formula & case & theory & remark & Q = E_f + E_m along [-101] (E_f = 0 if no defect must form) [eV] & Q = E_f + E_m along [1-21] (E_f = 0 if no defect must form) [eV] & activation energy in the easiest direction minus the bulk value [eV] & Q_gb,min − Q_bulk + E_seg [eV] \\
\hline
S diffusion along the coherent interface of Ir(111) with Ru(0001) & matched at 1:1 surface cells, rotated by 0°, Ru strained by 0.5% and 0.5% & RPBE & the same calculation in r2SCAN missed its lab check; an idealized interface & 2.68 & 2.68 & 0.06 & -0.18 \\